Computed values

LDA run on galena (PbS), +1.5% strain applied along the [001] axis finished: lowest optical phonon at the zone centre (negative if imaginary) = 49.30 cm⁻¹
PBEsol run on CaWO3 [Pm-3m] finished: lowest optical phonon at the zone centre (negative if imaginary) = -73.85 cm⁻¹
AM05 run on In1 Rb2 Sc1 Se4 [I4̄2m, #121] finished: lowest optical phonon at the zone centre (negative if imaginary) = 49.74 cm⁻¹
Stillinger-Weber (force field) run on Cd2Hg2S3Se [P3m1], +2% biaxial strain in the (10-10) plane finished: lowest optical phonon at the zone centre (negative if imaginary) = 43.12 cm⁻¹
PBE run on rhombohedral BaTiO₃, +2% strain applied along the [0001] axis finished: lowest optical phonon at the zone centre (negative if imaginary) = 146.3 cm⁻¹, mean electronic relative permittivity = 5.340, long-wavelength refractive index (mean over directions) = 2.311, birefringence (extraordinary less ordinary index) = -0.158 [experiment: unstrained BaTiO3 (P4mm): electronic permittivity 5.4, size of the birefringence 0.07 (single crystal); unstrained BaTiO3 (perovskite): refractive index 2.4 (single crystal, n0)]
PBEsol run on K1 O3 Ta1 [Pm3̄m, #221] finished: lowest optical phonon at the zone centre (negative if imaginary) = 83.00 cm⁻¹
PBEsol run on Cd1 Te4 Zn3 [P3m1, #156], ε_biax = +1.2% in the (0001) plane finished: lowest optical phonon at the zone centre (negative if imaginary) = 27.84 cm⁻¹
PET-OMat-S (machine-learned potential) run on Ge1 Si2 Sn1 [P4̄m2, #115], +2.4% (001) biaxial strain, out-of-plane dimension fixed finished: lowest optical phonon at the zone centre (negative if imaginary) = 85.11 cm⁻¹
MACE-MPA-0 (machine-learned potential) run on La2TiAlS6 [P4/mmm] finished: lowest optical phonon at the zone centre (negative if imaginary) = -72.01 cm⁻¹
EAM (force field) run on Fe6 Ni1 Pt1 [P4/mmm, #123] (remark: doubtful: it relaxed to a cell whose proportions differ from the given one's by over 8%) finished: lowest optical phonon at the zone centre (negative if imaginary) = 99.93 cm⁻¹
PBE run on tetrataenite (NiFe), +1.5% strain applied along the [001] axis finished: lowest optical phonon at the zone centre (negative if imaginary) = 195.1 cm⁻¹
PET-OMAD-S (machine-learned potential) run on C1 Ge2 Pb2 [Cm, #8] finished: lowest optical phonon at the zone centre (negative if imaginary) = 19.54 cm⁻¹